DFT results

formula; space group; case; method; remark; result
monoclinic ZrPtS4; #10; -; HSE06+D3; -; calculated band gap Eg 1.46 eV
CsHg2GaTe4; I222; -; PBEsol+D3(BJ); doubtful: it relaxed to a cell whose proportions differ from the given one's by over 8%; CBM effective mass 0.14 m_e
ZnIn2; Fm-3m; -; HSE; -; "electronic density of states near the Fermi level (within about 0.2 eV) 0.324 states/eV per atom; Voigt–Reuss–Hill shear modulus 13.86 GPa; polycrystalline Young's modulus (Hill) 37.60 GPa; elastic stiffness constant C11 63.30 GPa; elastic stiffness constant C12 33.61 GPa; elastic stiffness constant C44 13.25 GPa"
triclinic MoSeTe; #2; -; mTASK; -; calculated band gap Eg 0.00 eV
trigonal CoCu2Al3; #164; on the lattice of PtCu2Al3; HSE; -; electronic density of states near the Fermi level (within about 0.2 eV) 0.211 states/eV per atom
HfZrSbP; P-6m2; -; PET-MAD-S 1.6 (machine-learned potential); -; "elastic stiffness constant C44 114.1 GPa; Poisson's ratio (Hill) 0.253; longitudinal sound velocity vl (polycrystalline) 5.027 km s⁻¹; aggregate shear-wave velocity VS 2.892 km s⁻¹; Debye temperature (elastic) 347.0 K"
Ta3Os; Pm-3n; +1.5% uniaxial strain along [110]; HSE; -; calculated band gap Eg 0.00 eV
monoclinic C7H4F2Se; #11; -; HSE06+D3(BJ); -; calculated band gap Eg 2.05 eV
fcc krypton; #225; -; DFT-LDA; doubtful; hole eff. mass (directional harmonic avg.) 1.356 m_e
tetragonal Ru3Co2; #139; +1.2% uniaxial strain along [001]; GGA-PBEsol; -; "strain-induced change in total energy 1.390 meV per atom; uniaxial normal stress (compression negative) 3.356 GPa"
Ni2GeO4; Fd-3m; -; WC; -; calculated band gap Eg 0.66 eV
orthorhombic YbRuSe3; #62; -; HSE; doubtful: it includes the strain energy of another functional's geometry; formation energy from the elements -0.82 eV per atom
hexagonal Hf6CuTe2; #189; -; PET-MAD-S 1.6 (machine-learned potential); -; atomic volume 20.6 A^3/atom
tetragonal BaBiSe2F; #129; -; HSE; -; formation energy from the elements -1.86 eV per atom
orthorhombic MnAl2Ge; #63; +3% biaxial strain in the (010) plane; optB86b-vdW; -; "electronic density of states near the Fermi level (within about 0.2 eV) 0.459 states/eV per atom; max. atomic spin moment ms 0.000 μ_B"
B1 aluminum nitride; -; -; rVV10; -; hole eff. mass (directional harmonic avg.) 0.581 m_e
rhombohedral Y2CoCrO6; #148; on the lattice of La2CoCrO6; GGA-PBEsol; -; magnetic moment 0.30 μ_B/atom
rhombohedral BaNiSe2O8; #148; -; HSE; -; magnetic moment 0.17 μ_B/atom
MgScTi4Co6; I4/mmm; at 10 GPa; CHGNet 0.3.0 (machine-learned potential); -; atomic volume 12.7 A^3/atom
cubic Ca3RhO6; #225; -; AM05; -; atomic volume 13.2 A^3/atom
rhombohedral Sc3Ru4Zn; #166; -; PET-OMat-S (machine-learned potential); -; "elastic stiffness constant C44 49.29 GPa; Poisson's ratio (Hill) 0.337; longitudinal sound velocity vl (polycrystalline) 5.221 km s⁻¹; aggregate shear-wave velocity VS 2.589 km s⁻¹; Debye temperature (elastic) 344.7 K"
TiRh4Al5; P4/mmm; -; DFT-LDA; -; atomic volume 13.4 A^3/atom
C4H8N2S2; C2/c; at 4 GPa; PBEsol+D3(BJ); -; calculated smallest valence-to-conduction band gap at the same k-point 3.575 eV
trigonal Ca2CdZnO2S2; #156; -; LDA+U; -; hole eff. mass (directional harmonic avg.) 0.582 m_e